When the vacancy-F pair (VO–FO) in bixbyite Y2O3 (charge 0, spin 1/2, about C1 symmetry, nucleus: Y with 5 O at 2.27 to 2.32 Å, 4.05 Å from the atom with the most spin) is calculated with PBEsol on HSE06 geometries (remark: hardly checked against measurements for such a metal; the orbital term is left out, and may be large; the isotropic part lacks core polarization), the isotropic part of the ⁸⁹Y hyperfine tensor is -33.5 MHz and the ⁸⁹Y uniaxial hyperfine constant (A∥ − a_iso)/2 is -2.27 MHz.